Task: estimate the HSE06 on r2SCAN geometries result for an O atom (bonded to 2 In and 1 Ga; 3.89 Å from the defect) at an O vacancy holding two H (charge +2; as one H on metal and a hydroxyl; the missing O was bonded to 1 In and 2 Ga; nearest metals Ga at 1.9 Å, In at 1.9 Å, Ga at 3.1 Å, Ga at 3.2 Å and Ga at 3.6 Å) in non-crystalline In–Ga–Zn oxide with [In]:[Ga]:[Zn] = 2:3:1 (remark: such values missed their lab check; a learned potential made the glass; includes a lasting rearrangement of the glass).
Answer: C_Q (e²qQ/h) of ¹⁷O 5.14 MHz